DFT results

At the DFT-HSE06 level, substitutional N on an O site with added H near the amorphous Al2O3/amorphous InGaZnO4 interface (2.5 Å into the a-InGaZnO4 from interface 1) (remark: one site in one model; this method missed its lab check) shows a Fermi contact coupling of 14N at the atom carrying the most spin, charge state +1 of 34.6 MHz.

At the DFT-HSE06 level, oxygen-vacancy–nitrogen complex near the amorphous SiO2/amorphous InGaZnO4 interface (model no. 2) (0.4 Å into the a-SiO2 from interface 1) (remark: one site in one model; this method missed its lab check) shows a Fermi contact coupling of 14N at the atom carrying the most spin, charge state 0 of 30.0 MHz.